DFT results

Compound  Space group  Method  R(450 nm) [%]  R(550 nm) [%]  R(633 nm) [%]  R(650 nm) [%]
YMnRuSi₂  I-4m2  r2SCAN meta-GGA  44  49  54  53
SrPd₃Si  P4/nmm  r2SCAN meta-GGA  47  59  57  57
IrAuIn₄  P4/mmm  r2SCAN meta-GGA  47  46  64  67
DyReB₄  Pbam  r2SCAN meta-GGA  42  44  44  45
Ba₃Pd₉SbP₂  P-3m1  r2SCAN meta-GGA  37  39  34  35
VNi₄Ru  Cmcm  r2SCAN meta-GGA  68  71  70  70
Cr₂B  Pnma  r2SCAN meta-GGA  54  53  54  54
Sn₃As₄  C2/m  r²SCAN+rVV10  55  53  57  56
LaRh₆Si₃Sb  P-6m2  r2SCAN meta-GGA  49  51  53  53
Ca₂MgAg₃Zn₄  P-4m2  r2SCAN meta-GGA  72  83  84  85
CaNi₃Zn₂  P6/mmm  r2SCAN meta-GGA  43  58  65  65
Ca₂Ag₃InAl₄  P-4m2  r2SCAN meta-GGA  48  57  57  57
NiIn₃  Pnma  r2SCAN meta-GGA  66  65  69  69
MgIrGe  Pnma  r2SCAN meta-GGA  40  48  53  53
VCrMn₂  P4/mmm  r2SCAN meta-GGA  43  48  47  46
ScHfIrAu  P4mm  r2SCAN meta-GGA  28  45  56  58